Calculated properties

crystal & symmetry & system & theory & remark & result \\
\hline
alpha-quartz SiO2 & P3221 & P on O's site, charge 0, spin 1/2, about C1 symmetry, nucleus: O with 2 Si at 1.61 to 1.62 Å, 3.01 Å from the atom with the most spin & HSE06 & - & a$_{iso}$(¹⁷O) -7.76 MHz; ¹⁷O anisotropic hfi parameter (A∥ − a)/2 -3.10 MHz; nuclear quadrupole coupling constant of ¹⁷O -5.02 MHz; quadrupolar asymmetry parameter η$_{Q}$ 0.26; Voronoi atomic spin population ρ 0.021 electrons; atomic s spin population ρ$_{s}$ (PAW sphere) 0.001 electrons \\
a free-standing (111) film of 5 cation layers cut from cubic P-43m ZrO2 & - & in-plane lattice relaxed, with areas as cut, bare, held to its symmetry & r2SCAN+rVV10 & not checked against measurements; keeps its phase only while its symmetry is held & surface energy per unit area (mean of both faces) 1.25 J/m2; energy measured from that of the bulk P21/c monoclinic structure 441.9 meV per cation; magnitude of the vacuum-level step across the film 0.10 eV \\
clean Cu(111) surface & - & O atom (in O3Ru; bonded to Ru) of the adsorbed product of the step RuO4 → RuO3* + O*, adsorbed at a surface density of 1.14 × 10¹⁴ per cm² & r2SCAN on r2SCAN+rVV10 geometries & the product may have lower forms & Bader atomic charge q(O) in the electronic ground state -0.60 e; Bader charge of O with the core hole (hole charge included) -0.51 e; adsorbate Bader electron gain in the core-hole state (overstates charge transfer) 0.98 \\
gaseous PCl3 & - & name: phosphorus trichloride & ωB97X-D3(BJ) & - & harmonic frequency ω_1 (of 6 modes, lowest first) 193 cm⁻¹; harmonic frequency ω_2 (of 6 modes, lowest first) 193 cm⁻¹; harmonic frequency ω_3 (of 6 modes, lowest first) 268 cm⁻¹; harmonic frequency ω_4 (of 6 modes, lowest first) 528 cm⁻¹; harmonic frequency ω_5 (of 6 modes, lowest first) 528 cm⁻¹; harmonic frequency ω_6 (of 6 modes, lowest first) 538 cm⁻¹ \\
monoclinic (P21/c) ZrO2 with Y on 6.25% of the cation sites and Nb on 6.25% of the cation sites & - & clamped to the polar phase's (001) plane at 0% biaxial strain, in its own lowest orientation, one quasi-random Zr28Y2Nb2O64 cell & HSE06 on r2SCAN+rVV10 geometries & not checked against measurements & energy relative to the polar orthorhombic Pca2_1 film -46.1 meV per formula unit \\
gas-phase reaction MoBr4 + H2 → MoHBr3 + HBr & - & - & ωB97M-V & - & modulus of the imaginary harmonic frequency of the transition structure 616 cm⁻¹; length of the cleaving H-H bond at the saddle point 1.090 Å; breaking Mo-Br bond length in the transition state 2.739 Å; Br···H separation in the TS structure for the nascent bond 1.658 Å; Mo···H separation in the TS structure for the nascent bond 1.749 Å \\
the reaction SiCl3F* → SiCl3* + F* on Si-terminated CoSi2(111) & - & - & optB88-vdW//rev-vdW-DF2 & the same calculation in rev-vdW-DF2 missed its lab check & activation barrier relative to the adsorbed reactant 1.30 eV; apparent activation energy relative to the gas-phase reactant 0.80 eV \\
gaseous ZrH2Cl & - & name: chlorodihydridozirconium & PBE0-D3(BJ)//ωB97X-D3(BJ) & not checked against measurements; a ground state's spin is unsure & vertical photodetachment energy of the anion 1.29 eV \\
a-In-Ga-Zn-O (In:Ga:Zn = 2:1:1) containing an H_i defect & - & 171-atom model no. 2 & r2SCAN + transition-state theory & a learned potential made the glass; the activation energy is too high, to judge by measurements & E$_{a}$ of defect diffusion in charge state +1, 100–400 °C 1.19 eV; lg(D$_{0}$ / cm² s⁻¹), charge state +1, Arrhenius fit over 100–400 °C -1.6 \\
clean W(110) surface & - & Mo atom (in Cl2Mo; bonded to 2 Cl, and to 4 W of the surface) of reacted MoCl5 (split into Cl2Mo (on W) and 3 × Cl (on W)), adsorbed at a surface density of 0.88 × 10¹⁴ per cm² & RPBE ΔSCF on r2SCAN+rVV10 geometries & its lab check passed, but had no case like this; its calibration, in a metal, may not carry over; other products may be lower; less sure for a transition metal in a compound & Mo 3d5/2 binding energy (referenced to the Fermi level, calibrated to one measured line) 227.54 eV \\
diamond (carbon) & - & substitutional lithium, lowest-energy structure taken separately for each charge & HSE06 & the spin is unsure & lowest principal value of the force dipole tensor at defect charge q = 0 (positive when it dilates the crystal) 14.1 eV; intermediate eigenvalue of the elastic dipole tensor in charge state 0 (positive for lattice expansion) 16.9 eV; maximum eigenvalue of the elastic dipole tensor P$_{ij}$ for q = 0 (positive = expansive) 19.1 eV \\
amorphous InGaZnO4 of low density (5.53 g/cm³) & - & nearest metal to an H on metal at an O vacancy holding two H (charge +2) & LAK on r2SCAN geometries & such values missed their lab check; a learned potential made the glass; some sites include a lasting rearrangement of the glass & ⁷¹Ga nuclear quadrupole coupling constant C_Q (mean absolute value, 4 sites with Ga in that position) 12.3 MHz; minimum absolute ⁷¹Ga quadrupolar coupling constant C_Q among 4 sites where that atom is Ga 7.5 MHz; magnitude of the strongest ⁷¹Ga NMR quadrupolar coupling C_Q among 4 such Ga sites 15.5 MHz; standard deviation (1σ) of the magnitude of the ⁷¹Ga quadrupolar coupling constant C_Q over 4 sites where that atom is Ga 3.4 MHz \\
gaseous Ga(NH2) & - & name: amidogallium & ωB97X-D3(BJ) & - & Ga–N interatomic distance 1.868 Å \\
an O vacancy near the interface of monoclinic HfO2(001) on amorphous SiO2 & - & 0.2 Å into the monoclinic HfO2 from interface 1 & r²SCAN & one site in one model; shallow levels aren't counted; the defect moves or rebonds away from this site & lowest-energy charge state with the Fermi level at the valence-band maximum of monoclinic HfO$_{2}$ 2 e; lowest-formation-energy charge state for E$_{F}$ at the conduction band edge of m-HfO$_{2}$ -1 e \\
tetragonal (P42/nmc) HfO2 & - & clamped to the polar phase's (011) plane at -3% biaxial strain, in its own lowest orientation & r2SCAN+rVV10 & the tetragonal cell is distorted, and is tetragonal only on average & CN_eff(Hf) 6.4; mean bond length at Hf sites 2.117 Å; CN_eff(O) 3.3; mean bond length at O sites 2.119 Å \\
one Ga atom on free-standing nanoporous graphene with a pore made by removing one carbon hexagon, its 6 rim atoms replaced by O & - & in its adsorbed configuration & r2SCAN+rVV10 & the spin state depends on the k-mesh & μ_Ga (Hirshfeld) 0.03 Bohr magnetons; total magnetic moment 0.66 Bohr magnetons \\